DFT results

LDA predicts that AgCuPd6Ca8 in Fmm2, #42 (remark: doubtful: it includes the strain energy of another functional's geometry) has an energy of mixing from Ca4Pd3Cu and Ca4Pd3Ag in the Pmm2 structure of 0.861 meV/atom.